{"compound": "the gas-phase dissociation MoMeF4⁺ → MoMeF3 + F⁺", "method": "ωB97M-V//ωB97X-D3(BJ)", "remark": "not checked against measurements; a ground state's spin is unsure", "dissociation energy at 0 K [eV]": 12.09}
{"compound": "gas-phase dissociation TiCpBr⁻ → TiCp + Br⁻", "method": "ωB97M-V//ωB97X-D3(BJ)", "remark": "not checked against measurements; a ground state's spin is unsure", "dissociation energy at 0 K [eV]": 2.16}
{"compound": "removal of one neutral fluorine atom from SeHF⁺ in vacuum to leave SeH⁺", "method": "ωB97M-V//ωB97X-D3(BJ)", "remark": "not checked against measurements", "dissociation energy at 0 K [eV]": 3.23}
{"compound": "gas-phase dissociation SnMe2I⁻ → SnMeI + CH3⁻", "method": "ωB97M-V//ωB97X-D3(BJ)", "remark": "not checked against measurements", "dissociation energy at 0 K [eV]": 3.82}
{"compound": "formation of the O⁺ fragment ion from gaseous POF⁺ by neutral loss of PF", "method": "ωB97M-V//ωB97X-D3(BJ)", "remark": "not checked against measurements; unsure, as CCSD(T) disagrees", "dissociation energy at 0 K [eV]": 9.01}
{"compound": "unimolecular decomposition of isolated GaO⁺ to Ga and O⁺", "method": "ωB97M-V//ωB97X-D3(BJ)", "remark": "not checked against measurements", "dissociation energy at 0 K [eV]": 8.01}
{"compound": "gas-phase dissociation Mo(EtCp)2H2⁺ → Mo(EtCp)2H + H⁺", "method": "ωB97M-V//ωB97X-D3(BJ)", "remark": "not checked against measurements", "dissociation energy at 0 K [eV]": 10.26}
{"compound": "gas-phase dissociation Nb(vinyl)F4⁺ → Nb(vinyl)F3⁺ (rearranged) + F", "method": "ωB97M-V//ωB97X-D3(BJ)", "remark": "not checked against measurements", "dissociation energy at 0 K [eV]": 2.98}
{"compound": "gas-phase dissociation Si(NMe2)2(NEtMe)⁻ → Si(NMe2)2 + NEtMe⁻", "method": "ωB97M-V//ωB97X-D3(BJ)", "remark": "not checked against measurements", "dissociation energy at 0 K [eV]": 2.45}
{"compound": "the gas-phase dissociation In(tBu)2⁺ → In(tBu) + tBu⁺", "method": "ωB97M-V//ωB97X-D3(BJ)", "remark": "not checked against measurements", "dissociation energy at 0 K [eV]": 1.80}
{"compound": "gas-phase dissociation TiCl2(NMe2)⁺ → TiCl(NMe2) + Cl⁺", "method": "ωB97M-V//ωB97X-D3(BJ)", "remark": "not checked against measurements", "dissociation energy at 0 K [eV]": 10.08}
{"compound": "gas-phase dissociation HfCpBr3⁺ → HfBr3⁺ + Cp", "method": "ωB97M-V//ωB97X-D3(BJ)", "remark": "not checked against measurements", "dissociation energy at 0 K [eV]": 2.97}
{"compound": "formation of the O⁺ fragment ion from gaseous HO₂⁺ by neutral loss of OH", "system": "parent molecule: hydroperoxyl radical", "method": "ωB97M-V//ωB97X-D3(BJ)", "remark": "not checked against measurements; unsure, as CCSD(T) disagrees", "dissociation energy at 0 K [eV]": 5.43}
{"compound": "formation of the F⁺ fragment ion from gaseous SiHF₃⁺ by neutral loss of SiHF₂", "method": "ωB97M-V//ωB97X-D3(BJ)", "remark": "not checked against measurements", "dissociation energy at 0 K [eV]": 11.54}
{"compound": "gas-phase dissociation Si(O)MeF⁺ → SiOF⁺ + CH3", "method": "ωB97M-V//ωB97X-D3(BJ)", "remark": "not checked against measurements", "dissociation energy at 0 K [eV]": 3.47}
{"compound": "H₂O⁺ formation by elimination of neutral Fe(CO)₄ from gas-phase Fe(CO)₄(OH₂)⁺", "method": "ωB97M-V//ωB97X-D3(BJ)", "remark": "not checked against measurements; the double hybrid and the other functionals disagree; a ground state's spin is unsure", "dissociation energy at 0 K [eV]": 6.38}
{"compound": "gas-phase dissociation Et2S2⁺ → CH3CH2SS⁺ + C2H5", "system": "parent molecule: diethyl disulfide", "method": "ωB97M-V//ωB97X-D3(BJ)", "remark": "not checked against measurements", "dissociation energy at 0 K [eV]": 3.06}
{"compound": "gas-phase dissociation CH2tBu⁻ → tBu + CH2⁻", "system": "parent molecule: neopentyl radical", "method": "ωB97M-V//ωB97X-D3(BJ)", "remark": "not checked against measurements", "dissociation energy at 0 K [eV]": 3.49}
{"compound": "gas-phase dissociation AlCl2(Me-amd)⁺ → AlCl(Me-amd) + Cl⁺", "system": "Me-amd: N,N'-dimethylacetamidinato", "method": "ωB97M-V//ωB97X-D3(BJ)", "remark": "not checked against measurements", "dissociation energy at 0 K [eV]": 10.12}
{"compound": "the gas-phase dissociation OEt⁻ → C2H5⁻ + O", "system": "parent molecule: ethoxyl radical", "method": "ωB97M-V//ωB97X-D3(BJ)", "remark": "not checked against measurements", "dissociation energy at 0 K [eV]": 5.82}
{"compound": "the gas-phase dissociation SiMe2(SiH3)⁻ → SiMe(SiH3)⁻ + CH3", "method": "ωB97M-V//ωB97X-D3(BJ)", "remark": "not checked against measurements", "dissociation energy at 0 K [eV]": 2.98}
{"compound": "gas-phase dissociation IrMe(CO)3⁺ → Ir(CO)3⁺ + CH3", "method": "ωB97M-V//ωB97X-D3(BJ)", "remark": "not checked against measurements", "dissociation energy at 0 K [eV]": 2.16}
{"compound": "GeI₃⁻(g) → GeI₂⁻(g) + I(g)", "method": "ωB97M-V//ωB97X-D3(BJ)", "remark": "not checked against measurements", "dissociation energy at 0 K [eV]": 2.87}
{"compound": "the gas-phase dissociation SiClBrI2⁺ (rearranged) → SiBrI2 + Cl⁺", "method": "ωB97M-V//ωB97X-D3(BJ)", "remark": "not checked against measurements", "dissociation energy at 0 K [eV]": 8.02}